{"compound": "In3AsSb2", "space_group": "Cm", "system": "neutral In-on-As antisite (5-fold site), 24-atom cell, from the pure elements", "method": "HSE", "remark": "doubtful: it includes the strain energy of another functional's geometry", "defect formation energy [eV]": 0.30}
{"compound": "Ba2LaTi2O7", "space_group": "I4/mmm, No. 139", "system": "neutral Ba vacancy (V_Ba), 24-atom cell, from the pure elements", "method": "MACE-MPA-0 (machine-learned potential)", "defect formation energy [eV]": 2.14}
{"compound": "Hf2AsP", "space_group": "R3m", "system": "neutral Hf vacancy (site 2 of 2), 52-atom cell, from the pure elements", "method": "r2SCAN+SOC", "remark": "doubtful: it includes the strain energy of another functional's geometry", "defect formation energy [eV]": 3.46}
{"compound": "MoOBr4", "space_group": "I4, No. 79", "system": "neutral Br vacancy (V_Br), 30-atom cell, from the pure elements", "method": "r²SCAN", "remark": "doubtful: it includes the strain energy of another functional's geometry", "defect formation energy [eV]": 1.03}
{"compound": "NbWSiC3", "space_group": "P3m1", "system": "neutral Si-on-W antisite, 24-atom cell, from the pure elements", "method": "r2SCAN-L", "remark": "doubtful: it includes the strain energy of another functional's geometry", "defect formation energy [eV]": -0.83}
{"compound": "Ru5CoAl6", "space_group": "P4/mmm, No. 123", "system": "neutral Ru vacancy (V_Ru) (site 2 of 3), 24-atom cell, from the pure elements", "method": "LDA", "remark": "doubtful: it includes the strain energy of another functional's geometry", "defect formation energy [eV]": 1.48}
{"compound": "Pt2NiCuAl6", "space_group": "P3m1", "system": "neutral Al vacancy (next to 3 Cu and 3 Pt), 30-atom cell, from the pure elements", "method": "vdW-DF-cx", "remark": "doubtful: it includes the strain energy of another functional's geometry", "defect formation energy [eV]": 1.72}
{"compound": "ZrMo3C2N2", "space_group": "C2/m, No. 12", "system": "neutral antisite Mo on the N sublattice (Mo_N), 32-atom cell, from the pure elements", "method": "r2SCAN-L", "remark": "doubtful: it includes the strain energy of another functional's geometry", "defect formation energy [eV]": 8.14}
{"compound": "Ba2ZnO2Cl2", "space_group": "C2/m, No. 12", "system": "neutral O vacancy (V_O), 28-atom cell, from the pure elements", "method": "MACE-MPA-0 (machine-learned potential)", "defect formation energy [eV]": 4.42}
{"compound": "Ca6Zn5Sn", "space_group": "Immm, No. 71", "system": "neutral Ca vacancy (V_Ca) (next to 6 Ca, 2 Sn and 6 Zn), 24-atom cell, from the pure elements", "method": "GGA-PBEsol", "defect formation energy [eV]": 1.53}
{"compound": "Al3NP2", "space_group": "P63mc", "system": "neutral Al-on-P antisite (site 1 of 2), 48-atom cell, from the pure elements", "method": "AM05", "remark": "doubtful: it includes the strain energy of another functional's geometry", "defect formation energy [eV]": 3.69}
{"compound": "Na10SrSn12", "space_group": "I-43m, No. 217", "system": "neutral H interstitial (H_i), 46-atom cell, from the pure elements", "method": "vdW-DF-C09", "remark": "doubtful: it includes the strain energy of another functional's geometry", "defect formation energy [eV]": 0.73}
{"compound": "GaAl6P6As", "space_group": "R3m, No. 160", "system": "neutral antisite As on the P sublattice (As_P) (site 6 of 6), 42-atom cell, from the pure elements", "method": "GGA-PBEsol", "defect formation energy [eV]": 0.31}
{"compound": "ordered Ga0.25Al0.75N", "space_group": "P-1, No. 2", "system": "neutral N vacancy (V_N) (site 2 of 5), 32-atom cell, from the pure elements", "method": "GGA-PBEsol", "remark": "doubtful: it relaxed to a cell whose proportions differ from the given one's by over 8%", "defect formation energy [eV]": 5.56}
{"compound": "Cs2BrClF2", "space_group": "I4mm, No. 107", "system": "neutral Br vacancy (V_Br), 30-atom cell, from the pure elements", "method": "optB86b-vdW", "remark": "doubtful: it includes the strain energy of another functional's geometry", "defect formation energy [eV]": 1.66}
{"compound": "Ca5Ge3H", "space_group": "I4/mcm, No. 140", "system": "neutral H self-interstitial (H_i), 36-atom cell, from the pure elements", "method": "SOGGA11", "remark": "doubtful: it includes the strain energy of another functional's geometry", "defect formation energy [eV]": 0.18}
{"compound": "Ca2Cu3Zn", "space_group": "Fmmm, No. 69", "system": "neutral Zn vacancy (V_Zn), 36-atom cell, from the pure elements", "method": "PET-OMAD-S (machine-learned potential)", "defect formation energy [eV]": 0.86}
{"compound": "InAl5As6", "space_group": "P1", "system": "neutral Al-on-As antisite (site 3 of 3), 36-atom cell, from the pure elements", "method": "HSE", "remark": "doubtful: it includes the strain energy of another functional's geometry", "defect formation energy [eV]": 3.93}
{"compound": "RhCu5", "space_group": "R32, No. 155", "system": "neutral Rh vacancy (V_Rh), 24-atom cell, Cu-rich", "method": "SevenNet-0 (machine-learned potential)", "defect formation energy [eV]": 0.98}
{"compound": "ordered Hf0.25Zr0.75P", "space_group": "Pm-3m, No. 221", "system": "neutral C interstitial (C_i), 32-atom cell, from the pure elements", "method": "GGA-PBEsol", "remark": "doubtful", "defect formation energy [eV]": 3.04}
{"compound": "CaCu4In8", "space_group": "C2/m", "system": "neutral Cu-on-In antisite (10-fold site), 26-atom cell, from the pure elements", "method": "r2SCAN+SOC", "remark": "doubtful: it includes the strain energy of another functional's geometry", "defect formation energy [eV]": -0.36}
{"compound": "Zr3Ti2Ir3", "space_group": "P63/mcm", "system": "neutral Ti-on-Ir antisite, 32-atom cell, from the pure elements", "method": "HSE", "remark": "doubtful: it includes the strain energy of another functional's geometry", "defect formation energy [eV]": 3.36}
{"compound": "InGa2B2As5", "space_group": "Cm, No. 8", "system": "neutral In self-interstitial (In_i), 30-atom cell, from the pure elements", "method": "HSE", "remark": "doubtful: it includes the strain energy of another functional's geometry", "defect formation energy [eV]": 1.96}
{"compound": "Na2MgAlF7 weberite", "system": "neutral Na vacancy (V_Na) (4-fold site), 44-atom cell, from the pure elements", "method": "SevenNet-0+D3(BJ) (machine-learned potential)", "defect formation energy [eV]": 5.18}